Calculations on interstitial F at the coincidence interface of tetragonal WSi2(110) with Ti-terminated TiN(111) (one solute atom per 0.71 nm², matched at 4:9 surface cells, rotated by 0.2°, TiN strained by 1.2% and 0.4%) with DFT (r2SCAN) (remark: not checked against measurements; an idealized interface, with no sites tried inside the TiN; the conductor would break within itself first) yield a free-surface segregation energy from an interstitial site in bulk WSi2 (negative if bound) (solute on the TiN fracture surface) of -8.50 eV.